We ran ωB97M-V without VV10//ωB97X-D3(BJ) on gaseous TiMe (name: methyltitanium) (remark: not checked against measurements) and found that its mean static electronic polarizability is 17.0 Å³.